[DFT (PBEsol)] CaAgAs [P63mc]: bulk modulus B = 60 GPa
[PET-OMat-S (machine-learned potential)] ScRuCoP2 [I-4m2]: bulk modulus B = 178 GPa
[DFT (PBEsol)] TlPbI3 [R-3]: bulk modulus B = 15 GPa
[DFT (PBEsol)] Sr₄CaTe₅ [I4/mmm, No. 139]: bulk modulus B = 36 GPa
[PET-OMAD-S (machine-learned potential)] Al₅N₂As₂Sb [R3m, No. 160]: bulk modulus B = 83 GPa
[MACE-MPA-0 (machine-learned potential)] TiTa₂Cr [P4/mmm, No. 123]: bulk modulus B = 174 GPa
[DFT (PBEsol)] LuMn₂O₆ [P3̄1m, No. 162]: bulk modulus B = 180 GPa
[DFT (PBEsol)] K2MgZnAu2Se4 [C222]: bulk modulus B = 23 GPa
[MACE-MPA-0 (machine-learned potential)] SmGaSe₂ [Pm, No. 6]: bulk modulus B = 62 GPa
[PET-OMAD-S (machine-learned potential)] Ga2SbTe4 [I4/m]: bulk modulus B = 21 GPa
[PET-OMat-S (machine-learned potential)] Cu₄SiGeTe₆ [Cm, No. 8]: bulk modulus B = 51 GPa
[PET-OMAD-S (machine-learned potential)] ZrNiCuAl [F-43m]: bulk modulus B = 139 GPa